Calculated properties

Task: estimate the DFT-PBEsol result for H diffusion along the Σ11 (332)[1-10] symmetric tilt grain boundary in bcc Mo (remark: the same calculation in r2SCAN missed its lab check).
Answer: segregation energy from its most stable site in bulk Mo (negative if bound) -0.85 eV